[PBEsol on HSE06 geometries] HfZrO4 [Pc], Sc dopant on a Hf site neighboring a Ti dopant on a Hf site, polar orthorhombic phase, Hf and Zr in alternate (001) planes, charge 0, spin 1/2, about C1 symmetry, nucleus: Ti with 7 O at 1.86 to 2.34 Å, part of the defect, 2.16 Å from the atom with the most spin (remark: not checked against measurements; a lower, rearranged state exists): quadrupole coupling eQVzz/h of ⁴⁷Ti = 32.2 MHz
[r2SCAN on HSE06 geometries] rutile (TiO2), F dopant on an O site neighboring a Mg dopant on a Ti site, charge 0, spin 1/2, about C1 symmetry, nucleus: Ti with 6 O at 1.85 to 2.11 Å, 2.11 Å from the atom with the most spin (remark: this charge is never the stable one): quadrupole coupling eQVzz/h of ⁴⁷Ti = -13.3 MHz, net spin on the atom (in its Voronoi cell) = -0.025 electrons
[HSE06 hybrid DFT] AlN, Ti dopant on an Al site neighboring a Zn dopant on an Al site, charge +1, spin 1/2, about Cs symmetry, nucleus: Ti with 4 N at 1.89 to 1.93 Å, part of the defect, 4.95 Å from the atom with the most spin (remark: not checked against measurements): quadrupole coupling eQVzz/h of ⁴⁷Ti = 11.6 MHz, field-gradient asymmetry η = 0.35
[DD-PBE0 on HSE06 geometries] tetragonal SrTiO3, Rh dopant on a Ti site, charge +1, spin 1, about C1 symmetry, nucleus: Ti with 6 O at 1.85 to 2.14 Å, 3.99 Å from the atom with the most spin, mean of 2 alike (remark: not checked against measurements; some of the distortion may be the host's own): quadrupole coupling eQVzz/h of ⁴⁷Ti = 21.1 MHz